L12 NbRu3 [No. 221], substitutional Hf impurity at the Nb site (Hf_Nb), substituted fraction x = 1/8
functional: hybrid DFT (HSE06)
near-Fermi-level density of states (DOS, window half-width ≈ 0.4 eV): 0.857 states/eV per atom

Ni2Ge [No. 194], substitutional Al impurity at the Ni site (Al_Ni) (14-fold site), 25% Al-doped
functional: hybrid DFT (HSE06)
near-Fermi-level density of states (DOS, window half-width ≈ 0.4 eV): 0.217 states/eV per atom

YZr5Zn6 [No. 71]
functional: DFT (r2SCAN)
near-Fermi-level density of states (DOS, window half-width ≈ 0.4 eV): 0.648 states/eV per atom

rhombohedral perovskite LaNiO3, substitutional Ru impurity at the Ni site (Ru_Ni), 12.5% Ru-doped
functional: DFT (PBEsol)
remark: doubtful
near-Fermi-level density of states (DOS, window half-width ≈ 0.4 eV): 0.374 states/eV per atom
spin polarisation of the electronic states near the Fermi level: 4.87 %
net spin magnetic moment per cell: 0.796 μ_B
maximum atom-resolved spin moment: 1.142 μ_B